Computed values

crystal & case & theory & remark & ²⁷Al Fermi contact coupling A_iso [MHz] & ²⁷Al anisotropic hyperfine constant b (A∥ = a + 2b) [MHz] \\
\hline
AlN (aluminium nitride) & substitutional Ti on the Al site neighboring substitutional Si on the Al site, charge +1, spin 1/2, about C1 symmetry, nucleus: Al with 4 N at 1.88 to 1.89 Å, 3.13 Å from the atom with the most spin & PBEsol on HSE06 geometries & the isotropic part lacks core polarization & 13.0 & 1.30 \\
α-aluminum(III) oxide & substitutional Zr on the Al site neighboring substitutional Ca on the Al site, charge -1, spin 1/2, about C3 symmetry, nucleus: Al with 6 O at 1.81 to 2.00 Å, 2.89 Å from the atom with the most spin, mean of 3 alike & r2SCAN on HSE06 geometries & the isotropic part lacks core polarization & 6.85 & 0.49 \\